Within PET-OMAD-S (machine-learned potential), InS in No. 62 is found to have a ΔE (vs. Pnnm phase) of 93.78 meV per atom.
AgAs2 in I4/mmm was studied in MACE-MPA-0 (machine-learned potential), where its ΔE (vs. Pnnm phase) equals 120.2 meV per atom.
Within rSCAN, Ge$_2$Pt in No. 139 (remark: doubtful: it includes the strain energy of another functional's geometry) is found to have a ΔE (vs. Pnnm phase) of 445.6 meV per atom.
rutile-type CaBr2 in P42/mnm was studied in DFT (PBE) (remark: doubtful: it includes the strain energy of another functional's geometry), where its ΔE (vs. Pnnm phase) equals -2.31 meV per atom.